Calculated properties

According to hybrid DFT (HSE06), the point defect Li_Zn (5-fold site) in SnZn3Pt4Ca2 (No. 115) (1 of 12 replaced) (remark: doubtful: it includes the strain energy of another functional's geometry) has a ΔE_sub of 0.39 eV. According to hybrid DFT (HSE06), the point defect Ge_C in AcCN2F (No. 11) (1 of 6 replaced) has a ΔE_sub of 3.54 eV. At the DFT (PBEsol) level, the point defect Al_Zn in ZnTiSc2N (No. 10) (1 of 6 replaced) shows a ΔE_sub of -0.56 eV. According to DFT (PBEsol), the point defect Mg_Al in AlTa2C MAX phase (1 of 8 replaced) has a ΔE_sub of 0.95 eV. At the PET-OMAD-S (machine-learned potential) level, the point defect Cl_S in CdMg3S4 (No. 215) (1 of 16 replaced) shows a ΔE_sub of 0.30 eV. According to DFT (r2SCAN), Hg substituting for In (site 2 of 3) in In3Al5P6As2 (Pm) (1 in 6) has a ΔE_sub of 1.84 eV. At the hybrid DFT (HSE06) level, the point defect N_O in anti-ThCr2Si2-type BiLa2O2 (1 of 10 replaced) shows a ΔE_sub of 4.29 eV. At the DFT (r2SCAN) level, the point defect Ag_Al in D0c AlPt3 (1 of 8 replaced) shows a ΔE_sub of 3.50 eV.